formula, space group, method, lattice constant a [Å], lattice constant c [Å], density [g/cm³], mean distance to the nearest neighbour [Å], shortest distance from Hf to its first shell of neighbours [Å], longest distance from Hf to its first shell of neighbours [Å]
TiHfCN, "R3m, No. 160", GGA-PBE, 3.155, 15.39, 9.478, 2.208, 2.256, 2.261